Computed values

With PBEsol+DMFT, we obtain for Zr₂Fe₂In [P4/mbm] a largest long-lived d-shell local moment in the paramagnetic state of 1.087 Bohr magnetons and a maximum equal-time d-shell moment of 2.016 Bohr magnetons. With PET-MAD-S 1.6 (machine-learned potential), we obtain for Mg₃RuPd₂Sn₃ [P6̄2m] a volume of 18.4 Å³/atom. With DFT (r2SCAN), we obtain for Sc₂Sb (101) [P4/nmm] (slab thickness = 7.3 Å) a specific surface energy of 1.49 J/m2. With DFT (PBEsol), we obtain for the point defect Al_Mg (12-fold site) in Mg₆ZnIn₂ [P6̄2m] (substitution level 1/18) a density of states within about 0.4 eV of the Fermi energy of 0.379 states/eV per atom. Calculations on the point defect v_N⁰ in TaVN [P3m1] (27-atom simulation cell, with respect to the elemental phases) with DFT (r2SCAN) yield a defect formation energy of 2.94 eV. Calculations on CaMgAgGa (110) [F4̄3m] (slab thickness = 9.8 Å) with hybrid DFT (HSE06) yield a theoretical band gap E_g of 0.00 eV. With hybrid DFT (HSE06), we obtain for MoRh₂Al [P4/mmm] a density of states within about 0.4 eV of the Fermi energy of 0.269 states/eV per atom. Calculations on Cd₆SSe₂Te₃ [Cm] with hybrid DFT (HSE06) yield a heat of formation of -0.66 eV per atom. Calculations on the point defect V_H⁰ in CaH₂O₂ [P3̄m1] (45-atom simulation cell, with respect to the elemental phases) with DFT (r2SCAN) (remark: doubtful: it includes the strain energy of another functional's geometry) yield a defect formation energy of 2.99 eV. Calculations on Sr₃V₂O₈ [C2] with r2SCAN-L (remark: doubtful) yield an electron effective mass of 2.31 m₀. With hybrid DFT (HSE06), we obtain for MgHfZrZn [P4mm] a density of states within about 0.2 eV of the Fermi energy of 0.710 states/eV per atom and a mean Fermi velocity ⟨v_F⟩ of 3.594 10⁵ m/s. Calculations on In₂CrO₆ [I4̄2m] with evGW0@PBEsol yield a theoretical band gap E_g of 3.23 eV. With GAM, we obtain for a neutral Ga vacancy (4-fold site) in Ca2Pd4Ga3Sn [P-4m2] (30-atom cell) a density of states within about 0.4 eV of the Fermi energy of 0.500 states/eV per atom. Calculations on the point defect Oᵢ⁰ in Ca₂Ag [I4/mcm] (silver-rich, 24 atoms/cell) with DFT (r2SCAN) yield a defect formation energy of -5.51 eV. With DFT (PBEsol), we obtain for the point defect Pd_Ir in IrSn₂ [Fm3̄m] (substitution level 1/8) a density of states within about 0.4 eV of the Fermi energy of 0.413 states/eV per atom. With PBEsol+DMFT, we obtain for La₂Fe₃CoAs₂N₂ [Cm] a largest long-lived d-shell local moment in the paramagnetic state of 0.904 Bohr magnetons, a maximum equal-time d-shell moment of 2.006 Bohr magnetons and a quasiparticle mass enhancement of 1.739. Calculations on Sc₅NiAg₄ [P4/mmm] with DFT (PBEsol) yield a frequency of the lowest Γ-point optical mode (negative values denote imaginary frequencies) of 48.01 1/cm. With r2SCAN+SOC, we obtain for the point defect Al_Zn (site 4 of 4) in MgZn₂O₃ [Pm] (substitution level 1/16) (remark: doubtful: it includes the strain energy of another functional's geometry) an energy of substitution of -2.74 eV. With DFT (PBEsol), we obtain for Pd₃Te₄ [C2/m] a density of states within about 0.4 eV of the Fermi energy of 0.490 states/eV per atom, a Voigt–Reuss–Hill shear modulus of 26.35 GPa, a modulus of elasticity (Hill average) of 72.01 GPa, a Hill-averaged Poisson ratio of 0.366, a longitudinal sound speed in the polycrystalline material of 3.797 km/s and a transverse wave speed c_T in a polycrystalline solid of 1.744 km/s. With DFT (PBEsol), we obtain for LaCo₄B₄ (001) [P4₂/n] (slab thickness = 7.5 Å) a specific surface energy of 2.63 J/m2. Calculations on a vanadium atom occupying a Ti lattice site (next to 2 As and 10 Ti) in Ti₃As [I4̄] (substitution level 1/24) with DFT (r2SCAN) yield a density of states within about 0.4 eV of the Fermi energy of 0.783 states/eV per atom. With DFT (r2SCAN), we obtain for N substituting for C (site 6 of 7) in Hf2Ta3Nb2C7 [I4mm] (14.3% N) a lattice parameter a of 3.180 angstrom, a unit cell dimension c of 31.63 angstrom, an average of the 6 shortest interatomic distances from the doping site of 2.283 angstrom and a relative variation of the volume per atom of -0.665 %. With hybrid DFT (HSE06), we obtain for MnPtCu₂ (100) [I4/mmm] (slab thickness = 5.5 Å) (remark: doubtful: it includes the strain energy of another functional's geometry) a specific surface energy of 1.62 J/m2. With optPBE-vdW, we obtain for half-Heusler MgNiSb [F4̄3m] a density of states within about 0.4 eV of the Fermi energy of 0.503 states/eV per atom.